HfO2(-111) (monoclinic, hydroxylated, 2.3 terminal OH nm⁻² + 2.3 bridging OH nm⁻²), surface Hf atom (bonded to 6 O, and to N of the adsorbate; 1.9 Å below the adsorbate-free surface's top heavy atom) beside intact adsorbed aniline, coverage 0.76 per nm²
functional: PBEsol ΔSCF on r2SCAN+rVV10 geometries
remark: its lab check passed, but had no case like this; less sure for a transition metal in a compound
core-level Hf 4f7/2 binding-energy shift (relative to the substrate's own line): -0.28 eV